DFT results

K4CdSb2 in R-3m by r²SCAN+rVV10 -> net magnetic moment μ 0.0 μ_B/atom
SrBi₂O₇B₂ in No. 173 by r2SCAN -> mean atomic volume 14 Å3/atom
LiCu2VO4 in I-42m by r2SCAN -> density ρ 4.66 g/cm3, E_hull (compound itself excluded from the hull) 27 meV atom⁻¹, cohesive energy E_c 4.93 eV atom⁻¹
ZnGa2P4 in P21, temperature: 300, bands: hse06, carriers: holes, doping: 19 by derived from HSE06 and from r²SCAN's bands fitted to HSE06's (with spin-orbit coupling) -> computed band gap with SOC 2.06 eV
NaCaVO4 in Cmcm by HSE06 -> computed energy band gap 5.3 eV
BeTa₂Si in No. 38 by PBEsol -> formation energy -0.6 eV atom⁻¹
HgCs₂O₂ in No. 139, carriers: electrons by a thermal average over PBEsol's bands (fitted to HSE06's, with spin-orbit coupling) -> conduction-band conductivity mass m*_σ based on HSE06 band energies 1.019 m₀
Rb₂KTeO₃F in No. 8 by r2SCAN -> mean atomic volume 21 Å3/atom
Cu₂CaNaN₂ in No. 115 by r2SCAN -> mean atomic volume 15 Å3/atom
MoZnSr₂N₄ in No. 11 by BEEF-vdW -> density ρ 5.32 g/cm3
ZnMnCa₂Sb₂F₂ in No. 49 by HSE06 -> computed minimum direct band gap 1.42 eV
TiMoSi4 in F222 by r2SCAN -> maximum zone-center phonon frequency without the nonanalytic correction 456 cm^-1, minimum optical vibrational frequency 198 cm^-1, phonon ω_rms 295 cm^-1